Calculated properties

We ran DD-PBE0 on HSE06 geometries on Mg on Hf's site next to interstitial H in HfO2 (Pca21) (charge 0, spin 1/2, about C1 symmetry, nucleus: Hf with 7 O at 2.02 to 2.24 Å, 2.24 Å from the atom with the most spin) (remark: this charge is never the stable one; the electron may be partly the host's own; the isotropic part lacks core polarization) and found that its isotropic ¹⁷⁷Hf hyperfine coupling a is -15.6 MHz and its axial ¹⁷⁷Hf hyperfine coupling b (A∥ = a + 2b) is 0.32 MHz.